reactant adduct in the vapor-phase ligand-exchange step TaH(CH3)3Cl + AlH3 → TaH2(CH3)3 + AlH2Cl, spin-zero state by PW6B95-D3(BJ)//ωB97X-D3(BJ) (remark: not checked against measurements) -> enthalpy at 298 K relative to the separated reactants -137.3 kJ/mol